{"compound": "disilicon dinitride oxide", "space_group": "Cmc2_1, #36", "method": "DFT-PBE", "computed minimum vertical band gap [eV]": 4.944}
{"compound": "Sb3AsSe3", "space_group": "R3m, #160", "system": "uniaxial [1-100] strain of -2.4%", "method": "DFT-HSE06", "computed minimum vertical band gap [eV]": 1.646}
{"compound": "Ge3Si3N8", "space_group": "R3", "system": "-0.75% uniaxial strain along [0001]", "method": "mBJ", "computed minimum vertical band gap [eV]": 4.168}
{"compound": "Mg2Ge2N3Cl3", "space_group": "R3, #146", "method": "PBEsol+D3", "computed minimum vertical band gap [eV]": 1.675}
{"compound": "rutile TiO2", "space_group": "P42/mnm", "system": "+2% uniaxial strain along [001], other dimensions held", "lab value": "unstrained TiO2 (rutile, P42/mnm): smallest direct gap = 3.2 eV", "method": "DFT (LDA)", "computed minimum vertical band gap [eV]": 1.725}
{"compound": "vacancy-ordered double perovskite rubidium hexachlorotitanate(IV)", "space_group": "Fm-3m, #225", "method": "DFT-HSE06", "computed minimum vertical band gap [eV]": 3.547}
{"compound": "Ga7Te10", "space_group": "R32, #155", "system": "under an applied pressure of 2 GPa", "method": "HSE06@PBE", "computed minimum vertical band gap [eV]": 1.602}
{"compound": "AlGaV2Se8", "space_group": "C2, #5", "system": "(001) in-plane biaxial strain of -0.75%", "method": "DFT-PBEsol", "remark": "doubtful: the gap is so narrow that the bands may be crossed or inverted", "computed minimum vertical band gap [eV]": 0.101}
{"compound": "R-phase bismuth iron oxide", "system": "uniaxial [1-100] strain of -3%", "method": "DFT (LDA)", "computed minimum vertical band gap [eV]": 0.944}
{"compound": "ordered Hf0.5Zr0.5S2", "space_group": "P2/m, #10", "method": "DFT-r2SCAN", "computed minimum vertical band gap [eV]": 1.198}
{"compound": "LaAgTi2O6", "space_group": "P4/mmm, #123", "system": "(001) in-plane biaxial strain of +3.6%", "method": "HSEsol", "computed minimum vertical band gap [eV]": 3.429}
{"compound": "PbMgSe2", "space_group": "R-3m", "method": "DFT (LDA)", "computed minimum vertical band gap [eV]": 0.747}
{"compound": "RbAu", "space_group": "Pm-3m", "system": "-1.5% biaxial strain in the (001) plane", "method": "PBE0", "computed minimum vertical band gap [eV]": 2.314}
{"compound": "KBiO2", "space_group": "R-3m, #166", "system": "under an applied pressure of 5 GPa", "method": "DFT-PBEsol", "computed minimum vertical band gap [eV]": 1.649}
{"compound": "MgCd2S2Se", "space_group": "P3m1, #156", "method": "PBE0", "computed minimum vertical band gap [eV]": 3.254}
{"compound": "InGaO3", "space_group": "R-3, #148", "system": "[1-100]–[11-20] shear strain: +1.12%", "lab value": "unstrained InGaO3 (β-Ga2O3 type, C2/m): band gap = 3.3 eV (approximate)", "method": "DFT-r2SCAN", "computed minimum vertical band gap [eV]": 2.251}